First-principles data

[r2SCAN] YAlO3 in R-3c, (11-20) surface, 5.3 Å film: electron affinity = 1.95 eV
[HSE06+D3(BJ)] 2H-ZnSe(10-10) slab, 10.3-Å-thick slab: electron affinity = 3.40 eV; vs measured: ZnSe (cubic, F-43m): electron affinity 4.09 eV
[HSE06@PBE] rhombohedral ordered In0.5Ga0.5N(11-20) slab in #160, 10.2-Å-thick slab: electron affinity = 4.66 eV
[PBEsol] Cd2SnO4 in Pbam, (010) surface, 10.0 Å film: electron affinity = 5.27 eV
[PBE+D3(BJ)] Ga4N3Cl3 in Cm, sheet, 1 layer (remark: doubtful): electron affinity = 4.58 eV
[PBEsol] tetragonal ordered Hf0.5Ti0.5O2(110) slab in #109, 9.4-Å-thick slab: electron affinity = 4.64 eV
[PBEsol] Cu2O in Pn-3m, (111) surface, 4.9 Å film: electron affinity = 4.50 eV; vs measured: Cu2O (Pn-3m): electron affinity 3.1 eV (approximate value)
[PBE+D3(BJ)] rhombohedral cadmium chloride CdCl2 in #166, 2D slab, 3-layer: electron affinity = 4.31 eV
[PBE] t-HfO2(100) slab, 7.2-Å-thick slab: electron affinity = 2.14 eV; vs measured: HfO2 (phase not stated): electron affinity 2.5 eV
[PBE] tetragonal Pb4TeSSe2(110) slab in #99, 12.3-Å-thick slab: electron affinity = 3.66 eV
[PBE0@PBE] alpha-quartz SiO2 in P3121, (0001) surface, 7.3 Å film: electron affinity = 3.97 eV; vs measured: SiO2 (amorphous): electron affinity 0.9 eV (298 K)
[HSE06] monoclinic Sc2Sb2SeTe5(010) slab in #8, 6.0-Å-thick slab: electron affinity = 4.35 eV
[PBEsol] rhombohedral aluminum bismuth oxide AlBiO3(11-20) slab in #148, 7.6-Å-thick slab: electron affinity = 3.35 eV
[r2SCAN] ZrNBr, phosphorus-on-nitrogen substitution (P(N)) in a sheet, 1/8 substitution (remark: doubtful): electron affinity = 4.65 eV
[PBEsol] tetragonal ordered PbSe0.5Te0.5(110) slab in #99, 9.5-Å-thick slab: electron affinity = 4.09 eV
[r²SCAN+D3(BJ)] monoclinic yttrium indium gallium nitride YIn2GaN4(010) slab in #8, 3.6-Å-thick slab: electron affinity = 2.52 eV
[TPSS] trigonal Zn3MgS2Se2(11-20) slab in #156, 9.8-Å-thick slab: electron affinity = 3.34 eV
[PBE] InGaAsSb in P3m1, (11-20) surface, 4.4 Å film: electron affinity = 3.64 eV
[rVV10] NiBr2 in R-3m, sheet, 3 layers: electron affinity = 5.45 eV
[PBE] trigonal ZnCdSSe(11-20) slab in #156, 4.1-Å-thick slab: electron affinity = 3.63 eV
[WC] tetragonal Cd4MgS4Te(100) slab in #119, 8.6-Å-thick slab: electron affinity = 3.94 eV
[PBEsol+U] monoclinic tantalum vanadium oxide TaVO5(001) slab in #11, 12.4-Å-thick slab: electron affinity = 5.06 eV
[r²SCAN+D3(BJ)] monoclinic ordered Hf0.5Zr0.5S2 in #12, 2D slab, 1-layer slab: electron affinity = 5.21 eV
[MS2] PtS2 in P-3m1, sheet, 2 layers: electron affinity = 4.68 eV
[PBE] GeSi3H, 2D slab, Cl-terminated in place of the outermost H: electron affinity = 5.10 eV
[r2SCAN] Zn4S3Se in P3m1, (11-20) surface, 9.6 Å film: electron affinity = 3.32 eV
[HSE06@PBE] cubic HfOS(001) slab in #198, 5.6-Å-thick slab: electron affinity = 2.62 eV
[PBEsol] tetragonal ZnCd2S2Se(100) slab in #119, 6.1-Å-thick slab: electron affinity = 4.08 eV
[HSE06@PBE] rhombohedral NaSbSeTe(11-20) slab in #160, 10.6-Å-thick slab: electron affinity = 3.57 eV
[PBE+D3(BJ)] Ga2SeS in Cm, sheet, 4 layers (remark: doubtful): electron affinity = 3.77 eV
[PBE0@PBE] ordered GeTe0.25S0.75, 2D slab: electron affinity = 2.74 eV
[PBE] Sr2HfRuO6 in I4/m, (100) surface, 8.5 Å film: electron affinity = 4.17 eV